With r2SCAN, we obtain for the (110) surface of W7Ti [Im-3m, cubic] a specific surface energy of 3.37 J/m².
With r2SCAN, we obtain for the (010) surface of Ca4Ti4O11 [P1] a specific surface energy of 1.09 J/m².
Calculations on the (110) surface of AlCd2AgS4 [I-42m, tetragonal] with r²SCAN+rVV10 yield a specific surface energy of 0.65 J/m².
Calculations on the (110) surface of half-Heusler SnPdZr with r2SCAN yield a specific surface energy of 1.83 J/m².